DFT results

According to HSE06 on r2SCAN geometries, an In atom (neighbours O at 2.14, 2.16, 2.18, 2.19, 2.23 and 2.27 Å; nearest metal Zn at 3.08 Å; 6.01 Å from the defect) at an O vacancy (charge +1; the missing O was bonded to 2 In, 1 Ga and 1 Zn; nearest metals Zn at 2.2 Å, In at 2.3 Å, In at 2.3 Å, Ga at 2.5 Å and Zn at 3.3 Å) in amorphous InGaZnO4 (a-InGaZnO4) (remark: not checked against measurements; a learned potential made the glass; the structure isn't a minimum in HSE06; it may ionize in a larger cell; this method's Ga and In couplings were 30 to 70% too small in two measured radicals; the isotropic part lacks core polarization; this form is never the stable one in HSE06) has an A_iso(¹¹⁵In) of 66.4 MHz, a ¹¹⁵In A-tensor principal value (smallest by absolute value) of 65.2 MHz, a ¹¹⁵In hyperfine interaction along the principal axis of second-strongest coupling of 65.3 MHz and an A_max(¹¹⁵In) (hyperfine principal value of largest magnitude) of 68.6 MHz.